Calculated properties

Calculations on a surface Cu atom (bonded to O; 1.2 Å below the adsorbate-free surface's top heavy atom) beside reacted AlMe2(OiPr) (split into C4H10AlO (on Cu and O) and CH3 (on O)) on Cu2O(111) (clean surface) (θ = 0.81 nm⁻²) with r²SCAN on r²SCAN+rVV10 geometries (remark: another termination may be more stable; the surface is metastable, as it has a lower form; includes a rearrangement of the slab; other products may be lower) yield a Bader charge of Cu (ground state) of 0.26 e and a Bader charge of Cu (with the core hole, counting its charge) of 0.77 e.